formula	space group	system	functional	result
Tl2Hg3Se4	C2/c	-	r²SCAN+rVV10	E_f -0.33 eV atom⁻¹
NaSbTe2	R-3m	temperature: 300, carriers: holes, doping: 19	phonons at Γ and the response to a field (r²SCAN+rVV10)	zero-frequency dielectric constant ε(0) given to AMSET 66.3; effective polar-mode energy Epo 20 meV